Calculated properties

Compound & Method & Remark & Result \\
\hline
single Hf atom on S-deficient freestanding monolayer 1T-HfS$_{2}$, with a closest pair of S atoms removed from the top and bottom surfaces & RPBE on r2SCAN+rVV10 geometries & not checked against measurements; assumes that the spin changes freely; a site away from the opening is lower & trans-sheet penetration energy barrier measured from the deepest adsorption or binding site 1.80 eV \\
one Ta atom on free-standing pristine monolayer 1H-WSe2, at 6% biaxial tension & rev-vdW-DF2 on r2SCAN+rVV10 geometries & not checked against measurements & trans-sheet penetration energy barrier measured from the deepest adsorption or binding site 4.59 eV \\
one Zr atom on free-standing monolayer GaSe with one Se vacancy in the upper face & r2SCAN+rVV10 & not checked against measurements; assumes that the spin changes freely; a lower state that displaces an atom of the sheet isn't counted & trans-sheet penetration energy barrier measured from the deepest adsorption or binding site 2.79 eV \\
one C atom on free-standing pristine monolayer 1H-WS2 & RPBE-D3(0) on r2SCAN+rVV10 geometries & r2SCAN+rVV10 missed the one such barrier measured; the top is a crossing of two spin states, not a saddle; a lower state that displaces an atom of the sheet isn't counted; partly strain, at r2SCAN+rVV10's lattice constant & E$_{pen}$ from the most stable site 1.50 eV \\
one vanadium atom on an unsupported GaS monolayer with one sulfur vacancy on the upper side & rev-vdW-DF2 on r2SCAN+rVV10 geometries & not checked against measurements & trans-sheet penetration energy barrier measured from the deepest adsorption or binding site 2.76 eV \\
lone yttrium adatom on suspended monolayer 1H-MoSe$_{2}$ with one Mo vacancy and its entire first Se coordination shell of six atoms also vacant & HSE06+rVV10 on r2SCAN+rVV10 geometries & not checked against measurements; the empty opening is metastable; leaving the opening costs more & trans-sheet penetration energy barrier measured from the deepest adsorption or binding site 0.17 eV \\
single Mn adatom on free-standing pristine monolayer 1H-WSe$_{2}$ under 4% biaxial tensile strain & RPBE on r2SCAN+rVV10 geometries & not checked against measurements; assumes that the spin changes freely & trans-sheet penetration energy barrier measured from the deepest adsorption or binding site 1.36 eV \\
Ca adatom on free-standing 1L 1H-MoTe$_{2}$ with one V_Mo point defect & r2SCAN+rVV10 & not checked against measurements; leaving the opening costs more & trans-sheet penetration energy barrier measured from the deepest adsorption or binding site 2.62 eV \\